Q: What does RPBE ΔSCF on r2SCAN+rVV10 geometries give for a surface Ru atom (bonded to 6 Al and 4 Ru, and to Cl and Mo of the adsorbate; 0.2 Å above the adsorbate-free surface's top heavy atom) beside reacted MoOCl4 (split into Cl3MoO (on Al and Ru) and Cl (on Al and Ru)) on bare RuAl(110) (coverage 1.00 per nm²) (remark: its lab check passed, but had no case like this; other products may be lower)?
A: The Ru 3d5/2 chemical shift referenced to the substrate's own Ru 3d5/2 line is 0.22 eV.